DFT results

Task: estimate the DFT (r2SCAN) result for Rb3YCl6 (R-3).
Answer: electron effective mass 0.65 m₀

Task: estimate the hybrid DFT (HSE06) result for Cs₂Zn₂SnTe₄ (cesium zinc tin telluride) (No. 12) (remark: doubtful).
Answer: electron effective mass 0.36 m₀

Q: What does r²SCAN+D4 give for CuMgZnAlTe₄ (No. 82)?
A: The electron effective mass is 0.16 m₀.

Q: What does DFT (PBEsol) give for Li₂BeS₂ (lithium beryllium sulfide) (No. 72) (remark: doubtful)?
A: The electron effective mass is 0.84 m₀.

Task: estimate the DFT (r2SCAN) result for Ag₃Mg₂BiO₆ (silver magnesium bismuth oxide) (No. 12).
Answer: electron effective mass 0.46 m₀

Task: estimate the DFT (LDA) result for Ba₂HgO₂Cl₂ (No. 12).
Answer: electron effective mass 0.58 m₀

Q: What does MS0 give for In₂IClBr₄ (No. 1) (remark: doubtful)?
A: The electron effective mass is 0.50 m₀.

Q: What does MS-PBEl give for silver cyanide (No. 183)?
A: The electron effective mass is 0.34 m₀.

Q: What does r²SCAN+D3(BJ) give for MgCd4Te5 (Imm2)?
A: The electron effective mass is 0.12 m₀.

Q: What does LAK give for Bi₃SbP₄S₄ (No. 1)?
A: The electron effective mass is 0.27 m₀.

Q: What does DFT (r2SCAN) give for Mg₂CdZnTe₃Se (No. 25)?
A: The electron effective mass is 0.17 m₀.

Task: estimate the DFT (r2SCAN) result for Ba₂CaSb₂ (barium calcium antimonide) (No. 164).
Answer: electron effective mass 0.40 m₀

Task: estimate the vdW-DF result for RbKH2 (R3m).
Answer: electron effective mass 0.48 m₀

Q: What does DFT (r2SCAN) give for Rb₂Na₂STe (No. 99)?
A: The electron effective mass is 0.28 m₀.

Q: What does DFT (LDA) give for NaLi₃Sr₂Te₄ (sodium lithium strontium telluride) (No. 8) (remark: doubtful)?
A: The electron effective mass is 0.65 m₀.

Task: estimate the DFT (r2SCAN) result for CuHg₂As₂O₈ (No. 2) (remark: doubtful: two programs disagree under PBEsol).
Answer: electron effective mass 0.55 m₀